{"formula": "Rh(111) with 6.0 Cl per nm² on its terrace", "case": "etch step *RhCl + *Cl → RhCl2(g) (the Rh is an adatom, and takes Cl from the terrace), 0.99 nm² cell", "xc": "RPBE//r2SCAN+rVV10", "remark": "not checked against measurements; its electronic state is in doubt; other bonds change too; r2SCAN+rVV10's magnetism here may be an artefact; the open-shell product is less sure", "energy change on desorption of the gaseous product [eV]": 1.56, "product desorption energy from the most stable adsorption geometry found [eV]": 2.16}
{"formula": "Cl-covered Si(001)-2×1, with one Ge atom just under the site", "case": "reaction SiH4(g) + Cl* → H* + SiH3Cl(g) (exchange with a surface group; the two bonds swap partners) at a surface Si atom, 2.36 nm² cell", "xc": "HSE06-D3(BJ)//r2SCAN+rVV10", "remark": "not checked against measurements; includes a rearrangement after desorption", "ΔE_des of the gaseous product [eV]": 0.02}
{"formula": "amorphous Ta2O5 with 4.7 OH per nm²", "case": "etch step *Ta + *OH + HF(g) → *Ta-F + H2O(g) (HF turning OH into H2O), at a site with one Ta that starts bonded to O at 1.88, O at 1.93, O at 1.98, O at 2.01, O at 2.02 and O at 2.14 Å, 1.27 nm² cell", "xc": "rev-vdW-DF2//r2SCAN+rVV10", "remark": "not checked against measurements; a better way to the gas may need less; one patch of a glass that a learned potential made; the surface is metastable, as it has a lower form", "E_des of the gaseous product [eV]": 1.16}
{"formula": "Si(111), with one H on each top Si atom", "case": "etch step (*Si)3Si• + Br2(g) → (*Si)3SiBr + Br(g) (the dangling bond taking Br from Br2), 1.15 nm² cell", "xc": "HSE06-D3(BJ)//r2SCAN+rVV10 with a ωB97M-V cluster correction", "remark": "not checked against measurements; its electronic state is in doubt", "E_des of the gaseous product [eV]": 0.29}
{"formula": "amorphous SiO₂ surface bearing 4.1 OH per square nanometre", "case": "etch step (*O)3SiF + HF(g) + H2O(g) → (*O)2SiF2 + *OH + H2O(g) (HF breaking the Si-O back bond, with H2O as the proton's relay), Si site with initial d(Si–F) = 1.59 Å and d(Si–O) = 1.60, 1.62, 1.63 Å, 1.45 nm² supercell", "xc": "ωB97M-V//r2SCAN+rVV10", "remark": "not checked against measurements; a better way to the gas may need less; one patch of a glass that a learned potential made; one site of one small amorphous model; the reference surface relaxed to a lower form; the surface is metastable, as it has a lower form", "energy change on desorption of the gaseous product [eV]": 0.58}
{"formula": "W(110), with half a layer of O in threefold hollows (2×1)", "case": "etch step *W + *OH + HCl(g) → *W-Cl + H2O(g) (HCl turning OH into H2O; once the site has reacted with 1 HCl), cell area 1.13 nm²", "xc": "RPBE//r2SCAN+rVV10", "remark": "not checked against measurements; a better way to the gas may need less", "energy change on desorption of the gaseous product [eV]": 0.03}
{"formula": "hydroxylated α-Al₂O₃(0001) with 15.3 bridging OH/nm²", "case": "reaction O-H* + Mo(NtBu)2(NMe2)2 → O-Mo(NtBu)2(NMe2)* + HNMe2 (first ligand exchange), surface supercell of 1.37 nm²", "xc": "ωB97M-V//r2SCAN+rVV10", "remark": "not checked against measurements; includes a rearrangement after desorption; other bonds change too", "ΔE_des of the gaseous product [eV]": -0.87}
{"formula": "Pt(111) with 8.4 F/nm² on the terrace", "case": "etch step *PtF5 + *F → PtF6(g) (the Pt is an adatom, and takes F from the terrace), cell area 1.07 nm²", "xc": "RPBE//r2SCAN+rVV10", "remark": "not checked against measurements; its electronic state is in doubt; the open-shell product is less sure", "energy change on desorption of the gaseous product [eV]": 0.64}
{"formula": "otherwise clean Si(001)-2×1, with one As atom just under the site", "case": "reaction H* + H* → H2(g) (recombinative desorption) at neighbouring atoms of two dimers in one row (Si-H and Si-H), 2.36 nm² cell", "xc": "RPBE//r2SCAN+rVV10", "remark": "not checked against measurements; a bare dimer is flat rather than buckled in some state; includes a rearrangement after desorption", "ΔE_des of the gaseous product [eV]": -0.61}
{"formula": "Re(0001) with 5.7 Cl per nm² on its terrace", "case": "etch step *ReCl4 + *Cl → ReCl5(g) (the Re is an adatom, and takes Cl from the terrace), 1.05 nm² cell", "xc": "r2SCAN+rVV10", "remark": "not checked against measurements; a structure isn't fully relaxed; the open-shell product is less sure", "energy change on desorption of the gaseous product [eV]": 4.33, "product desorption energy from the most stable adsorption geometry found [eV]": 4.63}
{"formula": "H-terminated Ge(001)-(2×1)", "case": "reaction H* + H* → H2(g) (recombinative desorption; both atoms leave one Ge atom) with both atoms from the first of two neighbouring top atoms that aren't dimerised (GeH-H and GeH-H), surface supercell of 2.56 nm²", "xc": "RPBE//r2SCAN+rVV10", "remark": "not checked against measurements; includes a rearrangement after desorption", "ΔE_des of the gaseous product [eV]": -0.37}
{"formula": "β-Si₃N₄(0001) with OH and NH coverages of 6.0 and 6.0 nm⁻²", "case": "etch step (*N)2SiF2 + HF(g) + NH3(g) → (*N)SiF3 + *NH + NH3(g) (HF breaking the Si-N back bond, with NH3 as the proton's relay; once the site has reacted with 1 HF; the site also has a dative bond to *NH2), in-plane cell area of 1.50 nm²", "xc": "HSE06-D3(BJ)//r2SCAN+rVV10", "remark": "not checked against measurements; a better way to the gas may need less; the surface is metastable, as it has a lower form", "E_des of the gaseous product [eV]": 0.62}
{"formula": "AlN(101̄0) with every surface Al capped by one NH₂ and every surface N by one H", "case": "reaction N-H* + GaMe3 → N-GaMe2* + CH4 (first ligand exchange), simulation cell of area 0.93 nm²", "xc": "r2SCAN+rVV10", "remark": "not checked against measurements; includes a rearrangement after desorption", "energy required to desorb the gaseous product [eV]": -0.12}
{"formula": "monoclinic ZrO₂(001) ALD starting surface with 7.5 bridging hydroxyls (OH) per nm²", "case": "reaction O-H* + ZrCp(NMe2)3 → O-Zr(C5H5)(NMe2)2* + HNMe2 (first ligand exchange), surface supercell of 1.07 nm²", "xc": "RPBE//r2SCAN+rVV10", "remark": "not checked against measurements; includes a rearrangement after desorption", "ΔE_des of the gaseous product [eV]": -1.41}
{"formula": "HfO₂(001) in the monoclinic phase, hydroxylated with 7.6 bridge-site OH per nm²", "case": "etch step *Hf + *OH + HF(g) → *Hf-F + H2O(g) (HF turning OH into H2O), cell area 1.06 nm²", "xc": "RPBE//r2SCAN+rVV10", "remark": "not checked against measurements; a better way to the gas may need less", "energy change on desorption of the gaseous product [eV]": -0.02}
{"formula": "disordered RuO₂ layer on Ru(0001), with 3.8 OH per nm² (a model of ruthenium's native oxide)", "case": "reaction O-H* + MoF6 → O-MoF5* + HF, supercell area of 1.57 nm²", "xc": "optB88-vdW//r2SCAN+rVV10", "remark": "not checked against measurements; its electronic state is in doubt; one patch of a glass that a learned potential made; the reference surface relaxed to a lower form", "gaseous product desorption energy [eV]": 0.65}